{"formula": "NaRhTe2", "sg": "P-3m1", "xc": "PET-OMat-S (machine-learned potential)", "elastic stiffness constant C44 [GPa]": 19.75, "ν_VRH": 0.282, "polycrystalline longitudinal sound velocity [km s⁻¹]": 3.571, "polycrystalline shear wave velocity [km s⁻¹]": 1.967, "elastic Debye temperature θD [K]": 221.2}
{"formula": "stannite Cu2ZnSiSe4", "xc": "PET-OMAD-S (machine-learned potential)", "elastic stiffness constant C44 [GPa]": 41.18, "ν_VRH": 0.321, "polycrystalline longitudinal sound velocity [km s⁻¹]": 4.519, "polycrystalline shear wave velocity [km s⁻¹]": 2.321, "elastic Debye temperature θD [K]": 281.8}